DFT results

Calculations on a substitutional Fe impurity at the Ta site in tantalum(III) nitride (TaN) in P$\bar{6}$2m (energetically preferred site among the inequivalent ones) with r2SCAN meta-GGA yield a Bader charge of Fe of 0.90 e, a magnetic moment of Fe of 3.24 μB, a relaxation volume of -2.4 Å³ and a shortest Fe-N distance of 2.01 Å.